DFT results

r2SCAN predicts that a Ga atom (bonded to 5 O; 2.98 Å from the defect) at interstitial H (charge -1; as H on metal; nearest metals Ga at 1.6 Å, In at 2.1 Å, Ga at 3.0 Å, Ga at 3.1 Å and Ga at 3.4 Å) in amorphous InGaO_x (In/Ga = 2/1) (remark: such values missed their lab check; a learned potential made the glass; usually not the lowest form at this charge) has a quadrupole coupling C_Q of ⁷¹Ga of 11.2 MHz and a field-gradient asymmetry η of 0.61.
HSE06 on r2SCAN geometries gives a Ga atom (bonded to 4 O; to 5 O without the defect; 3.78 Å from the defect) at an O vacancy holding one H (charge -1; as H on metal; the missing O was bonded to 3 Ga and 1 Zn; nearest metals Ga at 1.6 Å, Ga at 1.7 Å, Ga at 2.3 Å, Zn at 2.6 Å and Ga at 3.4 Å) in amorphous GaZnO_x (Ga/Zn = 5/1) (remark: such values missed their lab check; a learned potential made the glass; metals trap two of the electrons) a quadrupole coupling C_Q of ⁷¹Ga of -21.6 MHz.
LAK on r2SCAN geometries gives a Ga atom (bonded to 4 O; to 5 O without the defect; 2.28 Å from the defect) at an O vacancy (charge 0; the missing O was bonded to 2 Ga and 1 Zn; nearest metals Zn at 1.6 Å, Ga at 1.7 Å, Ga at 2.3 Å, Ga at 2.8 Å and Zn at 3.7 Å) in In-Ga-Zn oxide (amorphous, 1:2:1 metal atomic ratio) (remark: such values missed their lab check; a learned potential made the glass) a quadrupole coupling C_Q of ⁷¹Ga of 22.0 MHz.
r2SCAN with semicore states gives a Ga atom (bonded to 4 O at 1.85 to 1.87 Å) in In-Ga-Zn oxide (amorphous, 1:1:4 metal atomic ratio) (pristine, quenched model 6) (remark: such values missed their lab check; a learned potential made the glass) a quadrupole coupling C_Q of ⁷¹Ga of -11.0 MHz.
LAK on r2SCAN geometries predicts that a Ga atom (bonded to 4 O; 3.96 Å from the defect) at an O vacancy (charge +2; the missing O was bonded to 1 In and 2 Ga; nearest metals Ga at 2.4 Å, In at 2.5 Å, Ga at 2.5 Å, Zn at 2.9 Å and Zn at 3.3 Å) in In-Ga-Zn oxide (amorphous, 1:3:2 metal atomic ratio) (remark: such values missed their lab check; a learned potential made the glass; the sign means little, as η is near 1) has a quadrupole coupling C_Q of ⁷¹Ga of -19.9 MHz.
r2SCAN with semicore states predicts that a Ga atom (bonded to 4 O at 1.85 to 1.93 Å) in amorphous Ga-Zn oxide (Ga:Zn = 2:1) (defect-free, quenched sample 4) (remark: such values missed their lab check; a learned potential made the glass) has a quadrupole coupling C_Q of ⁷¹Ga of 14.7 MHz.
LAK on r2SCAN geometries gives a Ga atom (bonded to 4 O; 3.32 Å from the defect) at interstitial H (charge -1; as a hydroxyl; nearest metals Ga at 2.5 Å, Ga at 2.5 Å, Ga at 2.7 Å, Ga at 3.2 Å and Ga at 3.2 Å) in amorphous Ga2O3 (remark: such values missed their lab check; a learned potential made the glass; metals trap two of the electrons) a quadrupole coupling C_Q of ⁷¹Ga of -11.6 MHz.
r2SCAN predicts that a Ga atom (bonded to 4 O; 3.83 Å from the defect) at an O vacancy holding one H (charge +1; as H on metal; the missing O was bonded to 1 In and 2 Ga; nearest metals Ga at 1.9 Å, In at 2.3 Å, Ga at 2.5 Å, Ga at 2.8 Å and Ga at 3.5 Å) in amorphous In-Ga oxide (In:Ga = 1:2) (remark: such values missed their lab check; a learned potential made the glass) has a quadrupole coupling C_Q of ⁷¹Ga of 20.2 MHz and a field-gradient asymmetry η of 0.71.
LAK on r2SCAN geometries predicts that a Ga atom (neighbours O at 1.87, 1.90, 1.92 and 2.01 Å; H at 1.78 Å; nearest metal Ga at 3.13 Å; 1.78 Å from the defect) at an O vacancy with one H 4.2 Å away (charge -1; as H on metal; the missing O was bonded to 1 In and 2 Ga; the metals nearest to the vacant site are Zn at 1.7 Å, In at 1.8 Å, In at 2.3 Å, In at 2.4 Å and Ga at 3.5 Å) in In-Ga-Zn oxide (amorphous, 4:1:1 metal atomic ratio) (remark: such values missed their lab check; a learned potential made the glass; metals trap two of the electrons, and in HSE06 such forms are almost never as stable as charge +1) has a quadrupole coupling C_Q of ⁷¹Ga of 9.2 MHz and a field-gradient asymmetry η of 0.52.
LAK on r2SCAN geometries predicts that a Ga atom (bonded to 5 O at 1.87 to 2.04 Å) in In-Ga-Zn oxide (amorphous, 1:4:1 metal atomic ratio) (pristine, quenched model 5) (remark: such values missed their lab check; a learned potential made the glass) has a quadrupole coupling C_Q of ⁷¹Ga of 4.6 MHz.
LAK on r2SCAN geometries predicts that a Ga atom (bonded to 4 O; to 5 O without the defect; 1.84 Å from the defect) at an O vacancy (charge +2; the missing O was bonded to 1 In and 2 Ga; nearest metals Ga at 1.8 Å, In at 1.9 Å, Ga at 2.9 Å, Ga at 3.2 Å and In at 3.7 Å) in amorphous InGaO_x (In/Ga = 1/1) (remark: such values missed their lab check; a learned potential made the glass) has a quadrupole coupling C_Q of ⁷¹Ga of 21.5 MHz.
LAK on r2SCAN geometries predicts that a Ga atom (bonded to 4 O at 1.87 to 1.93 Å) in In-Ga-Zn oxide (amorphous, 3:2:1 metal atomic ratio) (pristine, quenched model 4) (remark: such values missed their lab check; a learned potential made the glass) has a quadrupole coupling C_Q of ⁷¹Ga of 12.1 MHz.
LAK on r2SCAN geometries gives a Ga atom (bonded to 4 O at 1.79 to 1.90 Å) in amorphous GaZnO_x (Ga/Zn = 1/5) (pristine, quenched model 4) (remark: such values missed their lab check; a learned potential made the glass) a quadrupole coupling C_Q of ⁷¹Ga of -19.5 MHz.
r2SCAN with semicore states gives a Ga atom (bonded to 5 O at 1.90 to 2.05 Å) in amorphous GaZnO_x (Ga/Zn = 1/1) (pristine, quenched model 4) (remark: such values missed their lab check; a learned potential made the glass) a quadrupole coupling C_Q of ⁷¹Ga of 10.7 MHz.
r2SCAN with semicore states predicts that a Ga atom (bonded to 5 O at 1.90 to 2.14 Å) in amorphous InGaO_x (In/Ga = 1/5) (pristine, quenched model 4) (remark: such values missed their lab check; a learned potential made the glass) has a quadrupole coupling C_Q of ⁷¹Ga of 29.2 MHz.
HSE06 on r2SCAN geometries predicts that a Ga atom (bonded to 4 O; 3.42 Å from the defect) at an O vacancy (charge +2; the missing O was bonded to 1 In and 3 Zn; nearest metals Zn at 2.0 Å, Zn at 2.5 Å, In at 2.5 Å, Zn at 2.9 Å and Zn at 3.2 Å) in amorphous InGaZnO4 with a low mass density of 4.75 g cm⁻³ (remark: such values missed their lab check; a learned potential made the glass; the sign means little, as η is near 1) has a quadrupole coupling C_Q of ⁷¹Ga of -19.6 MHz.